Calculated properties

* HoNi2B2C (I4/mmm), (112) surface, ending in B over HoNi2C: r2SCAN work function 4.1 eV
* (20-1)-oriented MoZr5 surface (C2/m), terminated by a half-occupied layer of Zr, with Zr and Zr beneath: r2SCAN work function 3.2 eV
* (100)-oriented Cr2Ti surface (Fd-3m), terminated by 2 Cr, with Ti beneath: r2SCAN work function 3.8 eV
* (110)-oriented Be12Au surface (I4/mmm), terminated by 2 Be, with 2 Be and AuBe2 beneath: r2SCAN work function 4.6 eV
* (10-11)-oriented FeTi2P3O12 surface (R-3c), O-terminated, with O and O beneath: r2SCAN work function 6.9 eV
* BaNbS3 (P63/mmc), (11-20) surface, ending in half a plane of S over BaNbS: r2SCAN work function 4.2 eV
* LaZnSn (P63/mmc), (10-10) surface, ending in half a plane of La over ZnSn: r2SCAN work function 2.9 eV
* (10-11)-oriented Al3Zr5 surface (P6_3/mcm), Zr-terminated, with Al beneath: r2SCAN work function 3.5 eV; vs observed: Al3Zr5 (phase not stated): work function 3 eV (1550 K, approximate)
* (101)-oriented AlGa3Pt4Ca2 surface (P-4m2), terminated by a half-occupied layer of Ca, with PtAl beneath: r2SCAN work function 3.3 eV
* (10-10)-oriented AlB2-type GdB2 surface, terminated by a half-occupied layer of Gd, with B beneath: r2SCAN work function 2.7 eV
* La5AuSe4 (Immm), (001) surface, ending in LaSe over LaAu: r2SCAN+rVV10 work function 2.7 eV
* AuNbS2 (P-6m2), (10-11) surface, ending in Au over S: r2SCAN work function 5.4 eV